First-principles data

monoclinic HfO$_{2}$, interstitial N, spin magnetic moments of 0 and 1 μB in charge states +1 and 0, respectively, metastable in charge state 0 | DFT-r2SCAN (remark: from an extrapolated curve; such values missed their lab check) | relaxation energy (charge 0, from the geometry of charge +1) 3.52 eV